First-principles data

compound & space group & case & theory & remark & energy of formation [eV] \\
\hline
hexagonal MoVS₄ (molybdenum vanadium sulfide) & P-6m2, #187 & neutral vacant S site (Va_S) (next to 3 V), 24-atom cell, from the pure elements & PBE & doubtful: it includes the strain energy of another functional's geometry & 1.55 \\
trigonal TiVRuC (titanium vanadium ruthenium carbide) & P-3m1, #164 & neutral vacant C site (Va_C) (next to 6 V), 32-atom cell, from the pure elements & PBEsol & - & 2.05 \\